When Cs₂TiS₃ (space group #63) is calculated with r2SCAN+rVV10, the crystal density is 3.70 g/cm³, the energy relative to competing phases is -78 meV atom⁻¹ and the E_coh per atom is 4.28 eV atom⁻¹.
When Fe5O3Cl9 (space group Amm2) is calculated with r2SCAN+U+rVV10, the theoretical Eg^dir is 1.56 eV.
When NiCoS₄ (space group #14) is calculated with DFT-r2SCAN, the largest site-resolved magnetic moment is 1.27 Bohr magnetons, the saturation magnetization is 0.13 T, the spin polarization ratio at the Fermi energy (absolute value) is 100 % and the energy of the lowest non-ferromagnetic order relative to the ferromagnetic state is -24 meV per magnetic atom.
We ran r2SCAN+rVV10 on InAlF4 (space group P-421m) and found that its V/N is 13.4 Å³/atom.
When ThP₂ (space group #62) is calculated with DFT-r2SCAN, the formation enthalpy is -1.24 eV atom⁻¹.
When Mn₃Ti₃O₈ (space group #13) is calculated with r2SCAN+U, the theoretical Eg^dir is 0.91 eV.
We ran DFT-r2SCAN on NbPtIn (space group #62) and found that its formation enthalpy is -0.36 eV atom⁻¹.
When BaNiN (space group #62) is calculated with DFT-r2SCAN, the crystal density is 5.86 g/cm³, the energy relative to competing phases is -46 meV atom⁻¹, the E_coh per atom is 4.42 eV atom⁻¹ and the total DOS at the Fermi energy is 0.12 per eV per atom.
We ran r2SCAN+U on cesium tungstate (space group #62) (no spin) and found that its formation enthalpy is -2.32 eV atom⁻¹.
When InOsO₄ (space group #109) is calculated with DFT-r2SCAN, the crystal density is 8.63 g/cm³, the energy relative to competing phases is 28 meV atom⁻¹ and the E_coh per atom is 5.02 eV atom⁻¹.
We ran DFT-r2SCAN on Rb₂MgI₄ (space group #139) and found that its formation enthalpy is -1.49 eV atom⁻¹.
When TiV₂O₅ (space group #9) is calculated with r2SCAN+U, the net magnetic moment μ is 0.00 μB per atom.
When AgScS₂ (space group #160) is calculated with DFT-r2SCAN, the formation enthalpy is -1.43 eV atom⁻¹.
When Zr₅ZnSb₃ (space group #193) is calculated with r2SCAN+rVV10, the net magnetic moment μ is 0.00 μB per atom.
When Ni₃Se₂S (space group #8) is calculated with DFT-r2SCAN, the formation enthalpy is -0.37 eV atom⁻¹.
Measurements on GeTe (R3m) find a density of 6.14 g/cm³. We ran r2SCAN+D4 on germanium telluride (space group #194) and found that its crystal density is 6.25 g/cm³ and its total DOS at the Fermi energy is 0.01 per eV per atom.
When Sn₉Si₁₆O₃₀S₂₀ (space group #5) is calculated with r2SCAN+rVV10, the formation enthalpy is -2.00 eV atom⁻¹.
When Cs₂HfBi₂ (space group #72) is calculated with DFT-HSE06, the theoretical Eg^dir is 0.73 eV.
We ran DFT-r2SCAN on GaAlAs2 (space group R3m) and found that its V/N is 22.8 Å³/atom.
We ran DFT-r2SCAN on Li4NF (space group C2/c) and found that its crystal density is 1.78 g/cm³, its energy relative to competing phases is 28 meV atom⁻¹ and its E_coh per atom is 3.32 eV atom⁻¹.
We ran DFT-PBE on La₂SnCl₂ (space group #164) and found that its net magnetic moment μ is 0.00 μB per atom.
We ran DFT-PBE on La₂ReO₅ (space group #87) and found that its formation enthalpy is -2.82 eV atom⁻¹.
When KMo₃S₃ (space group #176) is calculated with HSEsol, the largest site-resolved magnetic moment is 0.06 Bohr magnetons and the saturation magnetization is 0.02 T.
We ran r2SCAN+rVV10 on Ti₂OCl (space group #164) and found that its largest site-resolved magnetic moment is 0.78 Bohr magnetons, its saturation magnetization is 0.00 T, its spin polarization ratio at the Fermi energy (absolute value) is 0.0 % and its energy of the lowest non-ferromagnetic order relative to the ferromagnetic state is -51 meV per magnetic atom.